Computed values

Compound  Symmetry  Theory  Electronic DOS in a window of about ±0.4 eV centered on the Fermi energy [states/eV per atom]  G_Hill [GPa]  Hill-averaged Young's modulus [GPa]  Poisson's ratio νH in the Hill approximation  Polycrystalline longitudinal elastic wave velocity vl [km s⁻¹]  vt (polycrystal) [km s⁻¹]
Ta4V3CrFe4  P2/m  r²SCAN  1.102  91.43  244.6  0.338  5.615  2.779